When MnFePd₃Ni₃ (Pmmm) is calculated with AM05, the density of states within about 0.4 eV of the Fermi level is 0.793 states/eV per atom, the spin polarisation near the Fermi level is -32.96 % and the largest spin moment on one atom is 3.713 μB.
When Co₂Cu₃ (R-3m) is calculated with PBE, the density of states within about 0.4 eV of the Fermi level is 0.858 states/eV per atom, the spin polarisation near the Fermi level is -59.76 % and the largest spin moment on one atom is 1.664 μB.
When a Mo-on-Ta substitution (site 1 of 2) in TiTa₄VC₄ (C2/m) (25% Mo) is calculated with PBE, the density of states within about 0.4 eV of the Fermi level is 0.381 states/eV per atom.
When an As-on-Sn substitution (next to 2 Ge and 2 Sn) in ordered Sn₀.₅Ge₀.₂₅Si₀.₂₅ (Pmm2) (25% As) is calculated with r2SCAN, the density of states within about 0.4 eV of the Fermi level is 0.329 states/eV per atom.
When NbSSe (P-6m2) is calculated with GFN1-xTB (tight binding), the density of states within about 0.4 eV of the Fermi level is 1.069 states/eV per atom.
When SrCd (Pm-3m) is calculated with PBEsol, the density of states within about 0.4 eV of the Fermi level is 0.709 states/eV per atom.
When a neutral S vacancy (4-fold site) in covellite CuS (P63/mmc) (36-atom cell) is calculated with LDA, the density of states within about 0.4 eV of the Fermi level is 0.470 states/eV per atom.
When pyrite-type iridium disulfide is calculated with TPSS, the density of states within about 0.4 eV of the Fermi level is 0.658 states/eV per atom.
When a B-on-C substitution (next to 1 Nb, 2 Ta and 3 Ti) in Ti₂NbTa₂C₅ (C2/m) (6.67% B) is calculated with PBE, the density of states within about 0.4 eV of the Fermi level is 0.311 states/eV per atom.
When Li2MgPb (Fm-3m) is calculated with PW91 (remark: doubtful), the density of states within about 0.4 eV of the Fermi level is 0.226 states/eV per atom.
We ran PBEsol on SrCdAl₂Sb (P3m1) and found that its density of states within about 0.4 eV of the Fermi level is 0.312 states/eV per atom.
We ran PBEsol on Hf₂ZrW₃N₆ (P-6) and found that its density of states within about 0.4 eV of the Fermi level is 0.120 states/eV per atom and its energy of mixing from HfWN2 and ZrWN2 in the P-6 structure is 1.303 meV/atom.
When an As-on-C substitution (site 2 of 2) in Si₂CGe (P3m1) (1 in 8) is calculated with PBEsol, the density of states within about 0.4 eV of the Fermi level is 0.149 states/eV per atom.
When WVSi₄ (P-1) is calculated with PBEsol, the density of states within about 0.4 eV of the Fermi level is 0.317 states/eV per atom.
When a neutral interstitial O atom in copper germanide (P-6m2) (36-atom cell) is calculated with r2SCAN, the density of states within about 0.4 eV of the Fermi level is 0.257 states/eV per atom.
We ran r2SCAN+SOC on HfZrTi₂N₄ (P-1) and found that its density of states within about 0.4 eV of the Fermi level is 0.392 states/eV per atom.